Calculated properties

Within BLYP, Cu2AuLa in Amm2 is found to have a density of states within about 0.2 eV of the Fermi level of 0.503 states/eV per atom. In4Co2Y3 in P-6 was studied in r²SCAN+rVV10, where its density of states within about 0.2 eV of the Fermi level equals 0.764 states/eV per atom. Ca2Au2AsSb in P3m1 (+3% biaxial strain in the (0001) plane, other dimensions held) was studied in GGA-PBEsol, where its density of states within about 0.2 eV of the Fermi level equals 0.076 states/eV per atom, its energy relative to the unstrained cell equals 25.91 meV/atom and its mean in-plane stress, positive in tension equals 5.632 GPa. CoV7 in I4/mmm was studied in optB88-vdW, where its density of states within about 0.2 eV of the Fermi level equals 0.926 states/eV per atom. Within GGA-PBEsol, NiCo in C2/m is found to have a density of states within about 0.2 eV of the Fermi level of 1.045 states/eV per atom, a mean Fermi velocity of 2.802 10⁵ m/s, a spin polarisation near the Fermi level of -70.84 %, a largest spin moment on one atom of 1.699 μB and an energy relative to the P4/nmm structure of 6.99 meV/atom. Measurements on NiCo (Fm-3m) find an ordered moment of 1.8 μB (for Co, neutron diffraction). Within MS2, Cu2Mo in I4/mmm is found to have a density of states within about 0.2 eV of the Fermi level of 0.655 states/eV per atom and a mean Fermi velocity of 5.134 10⁵ m/s. BiTe in Fm-3m ((001) biaxial strain, ε = -1.5%) was studied in HSE, where its density of states within about 0.2 eV of the Fermi level equals 0.712 states/eV per atom and its mean Fermi velocity equals 12.89 10⁵ m/s. EuOI in P4/nmm was studied in r²SCAN+D3(BJ), where its density of states within about 0.2 eV of the Fermi level equals 0.834 states/eV per atom, its spin polarisation near the Fermi level equals 87.87 % and its largest spin moment on one atom equals 5.996 μB. Al3Zn3Ta2 in Pmmm (constrained to the Hf2Zn3Al3 lattice) was studied in GGA-PBEsol, where its density of states within about 0.2 eV of the Fermi level equals 0.366 states/eV per atom. Within HSE, Cu2NiBa in R3m ((0001) biaxial strain, ε = +1%) is found to have a density of states within about 0.2 eV of the Fermi level of 0.375 states/eV per atom and a mean Fermi velocity of 7.078 10⁵ m/s. Within WC, Si4GeSn3 in P3m1 ((0001) biaxial strain, ε = +1.6%) is found to have a density of states within about 0.2 eV of the Fermi level of 0.036 states/eV per atom. GaAgU in P6_3/mmc was studied in PBEsol+D3(BJ)-ATM, where its density of states within about 0.2 eV of the Fermi level equals 1.331 states/eV per atom, its spin polarisation near the Fermi level equals 48.03 % and its largest spin moment on one atom equals 2.107 μB. CrW2V5 in I4/mmm (at a pressure of 6 GPa) was studied in rMS-RPBEl, where its density of states within about 0.2 eV of the Fermi level equals 1.091 states/eV per atom. NbHf2Si2Ge in Cmmm (constrained to the Hf2VSi2Ge lattice) was studied in r²SCAN+SOC (remark: doubtful), where its density of states within about 0.2 eV of the Fermi level equals 0.420 states/eV per atom. FeIr3 in Pm-3m was studied in r²SCAN+SOC (remark: not the ground state; doubtful), where its density of states within about 0.2 eV of the Fermi level equals 1.085 states/eV per atom. Gd2B3C2 in Cmmm (+1.5% [001] uniaxial strain) was studied in GGA-PBEsol, where its density of states within about 0.2 eV of the Fermi level equals 0.327 states/eV per atom, its spin polarisation near the Fermi level equals -7.00 %, its largest spin moment on one atom equals 6.935 μB, its energy relative to the unstrained cell equals 1.662 meV/atom and its uniaxial stress, positive in tension equals 3.063 GPa. WN in Pnma was studied in HSE, where its density of states within about 0.2 eV of the Fermi level equals 0.277 states/eV per atom, its shear modulus (Hill average) equals 248.9 GPa, its Young's modulus (Hill average) equals 616.6 GPa, its Poisson's ratio (Hill average) equals 0.239, its longitudinal speed of sound in a polycrystal equals 6.648 km/s and its transverse speed of sound in a polycrystal equals 3.894 km/s. Experimentally, WN (phase not stated) has a Young's modulus of 390 GPa (single crystal). Within r²SCAN+rVV10, Al5TaTi4 in P4/mmm ((001) biaxial strain, ε = +1.6%) is found to have a density of states within about 0.2 eV of the Fermi level of 0.747 states/eV per atom. MnAl6Si2 in P-62m was studied in GGA-PBEsol, where its density of states within about 0.2 eV of the Fermi level equals 0.334 states/eV per atom, its shear modulus (Hill average) equals 59.11 GPa, its Young's modulus (Hill average) equals 149.0 GPa, its elastic constant C11 equals 200.0 GPa, its elastic constant C12 equals 63.97 GPa and its elastic constant C13 equals 72.79 GPa. Within r²SCAN, AuNb8 in I4/mmm ((001) biaxial strain, ε = -2%) is found to have a density of states within about 0.2 eV of the Fermi level of 0.849 states/eV per atom, an energy relative to the unstrained cell of 12.13 meV/atom and a mean in-plane stress, positive in tension of -5.435 GPa. Within vdW-DF3-opt1, In2VZr3C2 in P3m1 is found to have a density of states within about 0.2 eV of the Fermi level of 0.397 states/eV per atom. Within HSE12, Al2NiRu in P4/mmm is found to have a density of states within about 0.2 eV of the Fermi level of 0.185 states/eV per atom, a mean Fermi velocity of 8.859 10⁵ m/s, a shear modulus (Hill average) of 119.4 GPa, a Young's modulus (Hill average) of 297.6 GPa, an elastic constant C11 of 346.8 GPa and an elastic constant C12 of 134.1 GPa. Al6Cu in I4/mmm ((001) biaxial strain, ε = -0.75%) was studied in r²SCAN, where its density of states within about 0.2 eV of the Fermi level equals 0.340 states/eV per atom, its energy relative to the unstrained cell equals 0.761 meV/atom and its mean in-plane stress, positive in tension equals -0.980 GPa. Mg3Pd4In2 in P-3m1 was studied in vdW-DF-cx, where its density of states within about 0.2 eV of the Fermi level equals 0.354 states/eV per atom. CoMn in R-3m was studied in rSCAN (remark: not the ground state; doubtful), where its density of states within about 0.2 eV of the Fermi level equals 1.623 states/eV per atom and its mean Fermi velocity equals 3.246 10⁵ m/s. LaAu4Sn3 in P4/mmm was studied in r²SCAN+D3(BJ)-ATM+SOC, where its density of states within about 0.2 eV of the Fermi level equals 0.400 states/eV per atom. Hg2Sn2Se3Te in R3m was studied in r²SCAN, where its density of states within about 0.2 eV of the Fermi level equals 0.190 states/eV per atom. MnMo2Al in F-43m was studied in GGA-PBEsol (remark: not the ground state), where its density of states within about 0.2 eV of the Fermi level equals 0.819 states/eV per atom, its mean Fermi velocity equals 2.777 10⁵ m/s, its spin polarisation near the Fermi level equals -48.02 % and its largest spin moment on one atom equals 1.709 μB. Al5Mn2Mo in I4/mmm (-4.5% [100] uniaxial strain) was studied in HSEsol, where its density of states within about 0.2 eV of the Fermi level equals 0.306 states/eV per atom, its spin polarisation near the Fermi level equals -13.33 %, its largest spin moment on one atom equals 3.550 μB, its energy relative to the unstrained cell equals 13.69 meV/atom and its uniaxial stress, positive in tension equals -6.226 GPa. TaRuPt4 in F-43m was studied in GGA-PBEsol (remark: doubtful), where its density of states within about 0.2 eV of the Fermi level equals 0.709 states/eV per atom. Within TPSS, Al3Pt4MgCa2 in P-4m2 is found to have a density of states within about 0.2 eV of the Fermi level of 0.456 states/eV per atom. MnP-type MoAs in Pnma was studied in optB88-vdW, where its density of states within about 0.2 eV of the Fermi level equals 0.610 states/eV per atom.